At the HSE level, Ta3Ir (Pm-3n) shows a compression modulus of 265 GPa.

According to EAM (force field), Ti2TaAl5 (I4/mmm) (remark: without LO-TO splitting) has a maximum zone-center phonon frequency (no LO-TO splitting) of 285 cm⁻¹.

At the BLYP level, ScAsS3 (R3c) shows an effective mass of electrons of 1.26 m_e.

According to GGA-PBEsol, Li₂MgSbS₄ (#121) has a ΔHf of -0.87 eV/atom.

According to HSE, MgSiO3 post-perovskite (Cmcm) (+2% uniaxial strain along [010]) has a theoretical electronic band gap of 6.84 eV. Experiment gives unstrained MgSiO3 (enstatite, Pbca) a band gap of 8.8 eV (300 K, normal-incidence specular reflectance).

At the mBEEF level, half-Heusler SnPtSc shows a ΔHf of -1.18 eV/atom.

According to GGA-PBEsol, GeSi₇C₈ (#115) has a volume of 10.5 Å³ per atom.

At the PET-MAD-S 1.6 (machine-learned potential) level, Zn₃YMg₂ (#123) shows a compression modulus of 56 GPa.

According to M06-SX, Si₅Ge₃ (#215) (remark: doubtful: it includes the strain energy of another functional's geometry) has a mixing energy relative to Ge and Si in the Fd-3m structure of 1.838 meV/atom.

At the r²SCAN level, Sn₂ZnBeAs₄ (#121) (remark: without LO-TO splitting) shows a maximum zone-center phonon frequency (no LO-TO splitting) of 482 cm⁻¹.

According to optB88-vdW, CaHgC₄N₄S₄ (#82) has a volume of 19.0 Å³ per atom.

At the r²SCAN level, PtCu3 (Pm-3m) (-1.2% biaxial strain in the (001) plane) (remark: without LO-TO splitting) shows a maximum zone-center phonon frequency (no LO-TO splitting) of 241 cm⁻¹.

At the MS-PBEl level, Co₄LuYGe₄ (#65) shows a theoretical electronic band gap of 0.00 eV.

At the r²SCAN level, Sn₄SrSe₅ (#71) shows a lowest Γ-point phonon frequency excluding acoustic modes (imaginary reported as negative) of -59.56 cm⁻¹.

At the r²SCAN level, Zn₂CdMgS₄ (#111) shows a volume of 21.7 Å³ per atom.

At the r²SCAN level, AlRh₂Ta (#123) shows a volume of 14.4 Å³ per atom.